We ran r²SCAN on the CuAsO4(110) surface (I4_1md) (9.0 Å thick film) and found that its theoretical smallest direct gap is 0.491 eV.